First-principles data

Formula; Symmetry; Case; Method; Remark; Result
Cr4ZnSnC2; P-6m2, #187; lattice fixed to that of Cr4ZnGeC2; PBEsol; -; "density of states within about 0.2 eV of the Fermi level 0.921 states/eV per atom; spin polarisation near the Fermi level 1.24 %; largest spin moment on one atom 0.061 μB"
NbWO5; I4mm, #107; -; PBE; doubtful: it includes the strain energy of another functional's geometry; formation energy -2.30 eV/atom
vacancy-ordered double perovskite potassium hexabromoplatinate(IV); Fm-3m, #225; -; PBE; doubtful; hole mass (harmonic mean over directions) 1.220 m_e
ordered InSb0.25As0.75; P-43m, #215; (001)-plane biaxial strain: +3%; PBE; -; volume 32.1 Å³/atom